DFT results

ωB97M-V//ωB97X-D3(BJ) run on the gas-phase dissociative ionization e⁻ + ZrCl(OH) → Zr(OH) + Cl⁺ + 2 e⁻ (remark: not checked against measurements; a ground state's spin is unsure) finished: reaction threshold energy from thermochemistry at 0 K = 18.11 eV
HSE06 on r2SCAN geometries run on amorphous In-Ga-Zn oxide (In:Ga:Zn = 1:4:1), In atom (neighbours O at 2.03, 2.09, 2.13, 2.19 and 2.30 Å; nearest metal Ga at 2.83 Å; 2.17 Å from the defect) at an O vacancy (charge +2; the missing O was bonded to 1 In and 2 Ga; nearest metals In at 2.2 Å, Ga at 2.7 Å, Ga at 2.8 Å, In at 3.3 Å and Ga at 3.5 Å) (remark: such values missed their lab check, which had only other elements; a learned potential made the glass) finished: ¹¹⁵In NMR quadrupolar coupling parameter C_Q = -328 MHz, ηQ = 0.59
HSE06 (relaxed in HSE06) run on H interstitial in 2:3:1 (In:Ga:Zn) amorphous In-Ga-Zn oxide, 174-atom sample no. 3, Fermi level at the conduction band minimum, against ½H2 (remark: a learned potential made the glass; not checked against measurements) finished: formation energy of the energetically most favourable site, charge +1 = -0.69 eV, formation energy of the charge -1 defect at its most stable site, with only hydrides counted in the -1 state = 0.55 eV, ΔEf of OH adjacent to two trapped electrons at its lowest-energy site (q = -1) = -0.11 eV
ωB97M-V//ωB97X-D3(BJ) run on the gas-phase dissociative ionization e⁻ + ZnCl2(OH2) → ZnCl(OH2)⁺ + Cl + 2 e⁻ (remark: not checked against measurements) finished: reaction threshold energy from thermochemistry at 0 K = 11.29 eV